Simulation summary

Formula, System, Method, Remark, Result
gas-phase silylation Pt(CH3)3Cp + Si2H6 → Pt(SiH3)(CH3)2Cp + SiH3CH3, -, ωB97M-V//ωB97X-D3(BJ), "not checked against measurements; part of the path wasn't followed, so the barrier may be higher", "Δ‡H at 298 K (singlet PES, referenced to separated reactants) 136.8 kJ mol⁻¹"
gas-phase reaction Zn(NEtMe)2 + H2O → Zn(NEtMe)(OH) + HNEtMe, -, CCSD(T)//PBE0-D3(BJ), not checked against measurements; the saddle lies below the separated products; the reactants first form a complex; the barrier from the reactants' complex may be much higher, single-step enthalpy of the transition state relative to separated reactants at 298 K -30.4 kJ mol⁻¹
metathesis reaction Nb(CH3)3Cl2 + AlH3 → NbH(CH3)2Cl2 + AlH2(CH3) in the gas phase, -, r²SCAN-D4//ωB97X-D3(BJ), not checked against measurements; the saddle lies below the separated products, "Δ‡H at 298 K (singlet PES, referenced to separated reactants) -58.3 kJ mol⁻¹"
gas-phase reaction SnMe3(NHiPr) → SnHMe3 + HN=CMe2, -, ωB97M(2)//PBE0-D3(BJ), not checked against measurements, enthalpy of activation at 298 K (one step) 237.7 kJ mol⁻¹
metathesis reaction SiH2Cl2 + SiH3N(CH3)2 → SiHCl2N(CH3)2 + SiH4 in the gas phase, -, CCSD(T)//ωB97X-D3(BJ), "not checked against measurements; part of the path wasn't followed, so the barrier may be higher", "Δ‡H at 298 K (singlet PES, referenced to separated reactants) 72.7 kJ mol⁻¹"
metathesis reaction TaBr5 + Si2H6 → TaHBr4 + SiH3SiH2Br in the gas phase, -, PW6B95-D3(BJ)//ωB97X-D3(BJ), not checked against measurements, "Δ‡H at 298 K (singlet PES, referenced to separated reactants) 58.5 kJ mol⁻¹"
formation of RhH2Cl(CO)3 from RhH(CO)3 and HCl by gas-phase oxidative addition, -, r²SCAN-D4//ωB97X-D3(BJ), the same calculation in ωB97M-V missed its lab check on activation energies, "Δ‡H at 298 K (singlet PES, referenced to separated reactants) 27.4 kJ mol⁻¹"
gas-phase reaction Pd(iPr-amd)2 + H2O → Pd(OH)(iPr-amd) + HiPr-amd, "iPr-amd: N,N'-diisopropylacetamidinato", PBE0-D3(BJ), not checked against measurements; the saddle lies below the separated products; the barrier from the reactants' complex may be much higher, "single-step enthalpy of the transition state relative to separated reactants at 298 K 29.4 kJ mol⁻¹; activation entropy at 298 K and 1 bar for a single step, relative to separated reactants -155 J/(mol K)"
the gas-phase reaction SbH2(NHMe) → SbH + MeNH2, -, r²SCAN-D4//PBE0-D3(BJ), not checked against measurements; the products need a change of spin, enthalpy of activation at 298 K (one step) 164.9 kJ mol⁻¹
the gas-phase reaction SiF4 + H2S → SiF3(SH) + HF, -, CCSD(T)//PBE0-D3(BJ), not checked against measurements; the barrier from the reactants' complex may be much higher, single-step enthalpy of the transition state relative to separated reactants at 298 K 184.9 kJ mol⁻¹
gas-phase protolysis NiCp2 + HCl → NiCpCl + CpH, -, PW6B95-D3(BJ)//ωB97X-D3(BJ), "the same calculation in ωB97M-V missed its lab check on activation energies; part of the path wasn't followed, so the barrier may be higher", ΔH‡(298 K) relative to separated reactants on the triplet surface 53.2 kJ mol⁻¹
the gas-phase reaction Al(C2H5)2(CH3) → AlH(C2H5)(CH3) + C2H4, -, optB88-vdW//PBE0-D3(BJ), the same calculation in ωB97M-V missed its lab check on main-group barriers; the saddle lies below the separated products, activation enthalpy at 298 K (one step) 103.6 kJ mol⁻¹
gas-phase reaction InMe2(O2CH) → InHMe2 + CO2, -, ωB97M(2)//PBE0-D3(BJ), not checked against measurements, enthalpy of activation at 298 K (one step) 153.2 kJ mol⁻¹
the gas-phase reaction AlH(CH3)Cl → Al(CH2)Cl + H2, -, rev-vdW-DF2//PBE0-D3(BJ), the same calculation in ωB97M-V missed its lab check on main-group barriers, activation enthalpy at 298 K (one step) 276.4 kJ mol⁻¹
addition CrO2Cl2(g) + NH3(g) → CrO(NH2)(OH)Cl2(g), -, ωB97M-V//ωB97X-D3(BJ), not checked against measurements, "Δ‡H at 298 K (singlet PES, referenced to separated reactants) 143.6 kJ mol⁻¹"
gas-phase reaction NbCl5 + NH3 → NbCl4(NH2) + HCl, -, CCSD(T)//PBE0-D3(BJ), not checked against measurements; the barrier from the reactants' complex may be much higher, single-step enthalpy of the transition state relative to separated reactants at 298 K 27.7 kJ mol⁻¹